| compound | system | functional | remark | energy relative to the bulk rutile (P42/mnm) phase [meV per cation] |
|---|---|---|---|---|
| 2-cation-layer brookite TiO2(100) slab in vacuum | pristine surface, indexed using lattice parameters 9.2, 5.4 and 5.1 Å | LDA on r²SCAN+rVV10 geometries | not checked against measurements; the film left that phase as it relaxed, and what it became depends on the search; these methods wrongly put other TiO2 phases below rutile | 766.9 |